crystal	space group	method	ΔH_mix relative to TiO (C2/m) and ZrO (C2/m) [meV atom⁻¹]
Zr3Ti2O5	C2/m, No. 12	r²SCAN	22.27